{"compound": "1T-Nb2CS2", "system": "sheared by +2.25% between the [1-100] and [0001] axes", "method": "optB88-vdW", "calculated band gap [eV]": 0.00, "experiment": "unstrained Nb2CS2 (MXene): band gap 0 eV (a metal, no gap)"}
{"compound": "MnFe", "space_group": "R-3m", "method": "DFT-LDA", "remark": "doubtful: it includes the strain energy of another functional's geometry", "formation energy per atom [eV/atom]": -0.06}
{"compound": "Ni3Cd", "space_group": "I4/mmm", "method": "PET-OMat-S (machine-learned potential)", "formation energy per atom [eV/atom]": 0.13}
{"compound": "Ta2Ag9Ni", "space_group": "P4/mmm", "method": "EAM (force field)", "elastic constant C11 [GPa]": 108.0, "elastic constant C12 [GPa]": 139.0, "elastic constant C13 [GPa]": 112.5, "elastic constant C33 [GPa]": 132.9, "elastic constant C44 [GPa]": 57.09}
{"compound": "Ca2NiSi3", "space_group": "P-62m", "method": "PET-OMat-S (machine-learned potential)", "cell volume per atom [A^3/atom]": 19.8}
{"compound": "SrZnBiSb", "space_group": "I4/mmm", "method": "r2SCAN meta-GGA", "cell volume per atom [A^3/atom]": 29.1}
{"compound": "Cd2Hg3S2Te3", "space_group": "Imm2", "system": "at 3 GPa", "method": "r2SCAN meta-GGA", "density of states within about 0.2 eV of the Fermi energy [states/eV per atom]": 0.331}
{"compound": "kesterite Cu2ZnGeTe4", "method": "HSE06 hybrid DFT", "calculated band gap [eV]": 0.55}
{"compound": "Ag5FCl4", "space_group": "I4/mmm", "system": "+2.4% (001) biaxial strain", "method": "r2SCAN meta-GGA", "lattice constant a [Å]": 9.213, "unit cell dimension c [Å]": 5.156, "mass density [g/cc]": 5.313, "average nearest-neighbour interatomic distance [Å]": 2.534, "min. F–1NN distance [Å]": 2.484, "longest F bond length in the first coordination shell [Å]": 2.578}
{"compound": "Au2Ag6Bi", "space_group": "Immm", "method": "DFT (PBEsol)", "calculated band gap [eV]": 0.00}
{"compound": "Ni8AuInSn2", "space_group": "P3m1", "system": "at 8 GPa", "method": "vdW-DF2", "density of states within about 0.4 eV of the Fermi energy [states/eV per atom]": 0.955}
{"compound": "EuNiSnGe2", "space_group": "I4mm", "method": "r2SCAN meta-GGA", "total magnetic moment per atom [Bohr magnetons per atom]": 1.37}